When a surface Hf atom (bonded to 6 O, and to N of the adsorbate; 1.8 Å below the adsorbate-free surface's top heavy atom) beside the adsorbed product of the step O-Hf(C5H5)(NMe2)2* + H2O → O-Hf(C5H5)(NMe2)(OH)* + HNMe2 (earlier: HfCp(NMe2)3 binds at O-H and loses NMe2 as HNMe2) on hydroxylated (-111) surface of monoclinic HfO2 with 2.3 terminal and 2.3 bridging OH groups per nm² (surface concentration Γ = 0.76 nm⁻²) is calculated with r²SCAN ΔSCF on r²SCAN+rVV10 geometries (remark: its lab check passed, but had no case like this; its calibration, in a metal, may not carry over; the product may have lower forms; less sure for a transition metal in a compound), the Hf 4f7/2 binding energy (referenced to the vacuum level of the adsorbate-free surface, calibrated to one measured line) is 21.36 eV.